Simulation summary

Formula, Space group, Case, Method, Remark, Result
rutile (titanium(IV) oxide), -, "point defect Pd_{Ti}, charge +2, spin 1, about Cs symmetry, nucleus: Ti with 6 O at 1.81 to 2.14 Å, 2.14 Å from the atom with the most spin", hybrid DFT (HSE06), "hardly checked against measurements for such a metal; a lower, rearranged state exists", ⁴⁷Ti isotropic hyperfine coupling constant 3.04 MHz; ⁴⁷Ti anisotropic hyperfine coupling b (A∥ = a + 2b) -0.06 MHz
monoclinic hafnium(IV) oxide, P2₁/c, "Sc_{Hf}–Ti_{Hf}, charge 0, spin 1/2, about C1 symmetry, nucleus: Ti with 7 O at 1.82 to 2.36 Å, part of the defect, 4.23 Å from the atom with the most spin", r2SCAN on HSE06 geometries, "transition-metal guests' couplings missed their lab check; a lower, rearranged state exists; in a test radical the isotropic part was over 25% off the all-electron value", ⁴⁷Ti isotropic hyperfine coupling constant 0.15 MHz; ⁴⁷Ti anisotropic hyperfine coupling b (A∥ = a + 2b) -0.03 MHz
monoclinic zirconium(IV) oxide, P2₁/c, "Mg_{Zr}–Ti_{Zr}, charge -1, spin 1/2, about C1 symmetry, nucleus: Ti with 7 O at 1.78 to 2.51 Å, part of the defect, 4.22 Å from the atom with the most spin", r2SCAN on HSE06 geometries, transition-metal guests' couplings missed their lab check; this charge is never the stable one; in a test radical the isotropic part was over 25% off the all-electron value, ⁴⁷Ti isotropic hyperfine coupling constant 0.00 MHz; ⁴⁷Ti anisotropic hyperfine coupling b (A∥ = a + 2b) -0.04 MHz
ordered Hf₀.₅Zr₀.₅O₂, Pc, "La_{Zr}–Ti_{Hf}, polar orthorhombic phase, Hf and Zr in alternate (001) planes, charge 0, spin 1/2, about C1 symmetry, nucleus: Ti with 7 O at 1.82 to 2.59 Å, part of the defect, 2.59 Å from the atom with the most spin", DD-PBE0 on HSE06 geometries, "transition-metal guests' couplings missed their lab check; a lower, rearranged state exists", ⁴⁷Ti isotropic hyperfine coupling constant 1.91 MHz; ⁴⁷Ti anisotropic hyperfine coupling b (A∥ = a + 2b) 0.26 MHz
rocksalt magnesium monoxide, -, "Ti_{Mg}–Vac_{Mg}, charge +2, spin 1, about C2v symmetry, nucleus: Ti with 6 O at 1.88 to 2.10 Å, part of the defect, 4.58 Å from the atom with the most spin", PBEsol on HSE06 geometries, "transition-metal guests' couplings missed their lab check; HSE06, which gave the structure, may spread the hole too far", ⁴⁷Ti isotropic hyperfine coupling constant -0.01 MHz; ⁴⁷Ti anisotropic hyperfine coupling b (A∥ = a + 2b) -0.03 MHz
cubic gallium monoarsenide, -, "point defect Ti_{Ga}, charge -1, spin 1, about Td symmetry, nucleus: Ti with 4 As at 2.54 Å, part of the defect and with the most spin", PBEsol on HSE06 geometries, "transition-metal guests' couplings missed their lab check; much of the isotropic part may be the PAW potential's error; the orbital term is left out, and may be large", ⁴⁷Ti isotropic hyperfine coupling constant 13.2 MHz
beta-Ga2O3, C2/m, "Ti on Ga's site next to Zn on Ga's site, charge +1, spin 1/2, on the Ga site with 4 O at a mean 1.84 Å and the Ga site with 6 O at a mean 2.00 Å, about C1 symmetry, nucleus: Ti with 6 O at 1.81 to 2.14 Å, part of the defect, 4.65 Å from the atom with the most spin", r2SCAN on HSE06 geometries, transition-metal guests' couplings missed their lab check; in a test radical the isotropic part was over 25% off the all-electron value, ⁴⁷Ti isotropic hyperfine coupling constant 0.01 MHz; ⁴⁷Ti anisotropic hyperfine coupling b (A∥ = a + 2b) -0.04 MHz
c-diindium trioxide, -, "C_{O}–Ti_{In}, charge +2, spin 1/2, on the In site with 6 O at a mean 2.19 Å, about C1 symmetry, nucleus: Ti with 5 O at 1.97 to 2.07 Å and 1 C at 1.99 Å, part of the defect, 1.99 Å from the atom with the most spin", hybrid DFT (HSE06), transition-metal guests' couplings missed their lab check, ⁴⁷Ti isotropic hyperfine coupling constant 3.03 MHz; ⁴⁷Ti anisotropic hyperfine coupling b (A∥ = a + 2b) 1.00 MHz